Simulation summary

VMoSe2Te2 [P-6m2, #187]
functional: rVV10+SOC
net magnetic moment μ: 0.16 μB per atom

CaCo2O6 [P-31m], on the lattice of CaIr2O6
functional: PBEsol+SOC
net magnetic moment μ: 0.44 μB per atom

NiPt5Fe2 [I4/mmm]
functional: PBEsol
net magnetic moment μ: 1.11 μB per atom

NiZn2Si [I4/mmm, #139], on the lattice of NiCu2Si
functional: LDA (VWN)
net magnetic moment μ: 0.00 μB per atom